amorphous SiO2 with 4.1×10¹⁴ OH/cm², reaction O-[C2H6ClSi]* + HfCl4 → O-HfCl3* + [C2H6ClSi]Cl at a full inhibitor layer of dichlorodimethylsilane (bound by SiMe2Cl2 + H* → SiC2H6Cl* + HCl; 2.8 per nm²), less one molecule per cell,, 1.45 nm² cell, gas at 10 Pa by transition-state theory on HSE06-D3(BJ)//r²SCAN+rVV10 (remark: not checked against measurements; one patch of a glass that a learned potential made; the slab has a lower form; with estimated vibrations) => log10 of the net rate per site in s⁻¹ at 150 °C, ignoring competing reactions -15.7, log10 of the net rate per site in s⁻¹ at 250 °C, ignoring competing reactions -12.8, log10 of the net rate per site in s⁻¹ at 350 °C, ignoring competing reactions -10.9